Computed values

We ran rVV10 on Sb2Se2Te (space group R-3m) ([11-20], [0001] shear strain component = +3%) and found that its min. optical phonon freq. at Γ (imag. as negative) is 40.27 cm^-1.